Within r²SCAN+D4, tetragonal SbCl4F [I-4] is found to have an enthalpy of formation of -1.2 eV atom⁻¹. Within r²SCAN, Ti6RhGa5 [Immm] is found to have an enthalpy of formation of -0.6 eV atom⁻¹. rhombohedral GaFe6 [R-3m] was studied in r²SCAN, where its enthalpy of formation equals -0.1 eV atom⁻¹. Within r²SCANh, MgMnTe2 [P-4m2] is found to have an enthalpy of formation of -0.9 eV atom⁻¹. TiMoRe2 [Fm-3m] was studied in r²SCAN, where its enthalpy of formation equals -0.3 eV atom⁻¹. tetragonal Ni8Mo [I4/mmm] was studied in r²SCAN+rVV10, where its enthalpy of formation equals 0.0 eV atom⁻¹. monoclinic Zn2Cd2Te3Se [C2] was studied in HSEsol, where its enthalpy of formation equals -0.6 eV atom⁻¹. ilmenite-type silver antimonate was studied in r²SCAN, where its enthalpy of formation equals -1.1 eV atom⁻¹.